DFT results

- silicon (111)/Y$_{3}$Si$_{5}$ interface, with segregated Mg: r2SCAN meta-GGA interface energy 0.38 J/m²
- AlGaN$_{2}$ (0001)/titanium diantimonide interface: r2SCAN meta-GGA interface energy -0.20 J/m²
- Ti3Ga on H-terminated diamond(001): r2SCAN meta-GGA interface energy 1.93 J/m²
- TiGa3 on Ga2AsP(110): r2SCAN meta-GGA interface energy 1.06 J/m²
- β-Ga$_{2}$O$_{3}$ (010)/YGe interface: r2SCAN meta-GGA interface energy -1.31 J/m²
- NbC on Ga2AsSb(110): r2SCAN meta-GGA interface energy 0.60 J/m²
- diamond (111)/HfNi$_{2}$Ga interface: r2SCAN meta-GGA interface energy 3.14 J/m²
- aluminum arsenide (110)/Pd$_{2}$Ge interface: r2SCAN meta-GGA interface energy 0.92 J/m²
- 4H-SiC (0001)/lanthanum interface: r2SCAN meta-GGA interface energy 1.00 J/m²
- c-BN (110)/Ca$_{5}$Si$_{3}$ interface: r2SCAN meta-GGA interface energy 2.19 J/m²
- diamond (110)/Ti$_{2}$Pd interface: r2SCAN meta-GGA interface energy 2.28 J/m²
- aluminum arsenide (001)/Y$_{2}$In interface: r2SCAN meta-GGA interface energy -0.90 J/m²